Computed values

DFT (r2SCAN) predicts that an Oᵢ-Hf_Si pair in β-Si₃N₄ (in the q = -2 charge state) (remark: such values missed their lab check) has an initial-state Si 2p core-level binding energy shift relative to the pristine crystal for an atom 6.2 Å from the defect center of -1.54 eV. DFT (r2SCAN) predicts that a Te_Si-Se_Si pair in diamond cubic Si (in the q = 0 charge state) (remark: such values missed their lab check; one k-point can split like atoms by about 0.3 eV; the frozen core may make Si's shifts 10 to 20% too large) has an initial-state EB(defective) − EB(pristine) for Si 2p, averaged over 3 atoms 3.0 Å from the defect center of 0.46 eV, an initial-state EB(defective) − EB(pristine) for Si 2p, averaged over 3 atoms 3.5 Å from the defect center of 0.57 eV, an initial-state EB(defective) − EB(pristine) for Si 2p, averaged over 2 atoms 4.2 Å from the defect center of 0.16 eV, an initial-state EB(defective) − EB(pristine) for Si 2p, averaged over 3 atoms 4.6 Å from the defect center of -0.01 eV, an initial-state EB(defective) − EB(pristine) for Si 2p, averaged over 3 atoms 5.2 Å from the defect center of 0.04 eV and an initial-state EB(defective) − EB(pristine) for Si 2p, averaged over 2 atoms 5.3 Å from the defect center of 0.10 eV.